Simulation summary

compound  symmetry  case  method  work function [eV]
Ta$_5$Te$_2$  I4/mmm, tetragonal  two-dimensional crystal, N = 2 layers  r2SCAN+D3(BJ)  3.81
BaFeRhAs$_2$  I-4m2, tetragonal  (100) surface plane, 4.0 Å thick layer  DFT (r2SCAN)  4.36